DFT results

Task: estimate the DFT-r2SCAN result for LiBaN (P42/mmc).
Answer: enthalpy of formation -0.49 eV/atom

Task: estimate the DFT-r2SCAN result for Al12O17 (R3m).
Answer: enthalpy of formation -3.11 eV/atom

Task: estimate the DFT-r2SCAN result for Ba4Y2Cu5FeO14 (Cmmm).
Answer: enthalpy of formation -2.15 eV/atom

Task: estimate the DFT-r2SCAN result for ZnThSe3 (Cmcm).
Answer: enthalpy of formation -1.46 eV/atom

Task: estimate the r2SCAN+rVV10 result for Ga2Se2S (R3m).
Answer: enthalpy of formation -0.64 eV/atom

Task: estimate the DFT-r2SCAN result for PrO(NO3) (P-62c).
Answer: enthalpy of formation -1.73 eV/atom

Q: What does DFT-r2SCAN give for Sc2MgMn2Ni2Cu2Sb5 (R3m)?
A: The enthalpy of formation is -0.53 eV/atom.

Task: estimate the DFT-r2SCAN result for Sc7Ta2N7 (I4/mmm).
Answer: enthalpy of formation -1.84 eV/atom

Q: What does r2SCAN+rVV10 give for Li3VSe4 (I-42m)?
A: The enthalpy of formation is -1.05 eV/atom.

Q: What does HSEsol give for orthorhombic lanthanum indate (Pnma)?
A: The enthalpy of formation is -2.68 eV/atom.

Q: What does DFT-r2SCAN give for Na2ZnGeS4 (Pc)?
A: The enthalpy of formation is -0.98 eV/atom.

Task: estimate the r2SCANh result for Ag11Hg6InGe6S24 (P1).
Answer: enthalpy of formation -0.32 eV/atom

Q: What does r2SCAN+rVV10 give for indium monosulfide (I4/mcm)?
A: The enthalpy of formation is -0.58 eV/atom.
As measured, InS (Pnnm) has a formation enthalpy of -138.1 kJ/mol (298.15 K).

Q: What does r2SCAN+rVV10 give for Na4Mg2Sn6B9N9Se16 (P-6m2)?
A: The enthalpy of formation is -1.00 eV/atom.

Q: What does r2SCAN+rVV10 give for PbHg3In2Te8 (P-4)?
A: The enthalpy of formation is -0.24 eV/atom.

Q: What does r2SCANh give for LiCu7Mo3O16(ClO4) (Pm)?
A: The enthalpy of formation is -1.20 eV/atom.